Calculated properties

Formula & Case & Theory & Remark & Quadrupole coupling C_Q of ⁷¹Ga [MHz] \\
\hline
amorphous InGaZnO₄ quenched at 270 K/ps & Ga atom (bonded to 4 O at 1.79 to 1.97 Å), defect-free, quenched sample 7 & LAK on r2SCAN geometries & such values missed their lab check; a learned potential made the glass; the sign means little, as η is near 1 & -29.6 \\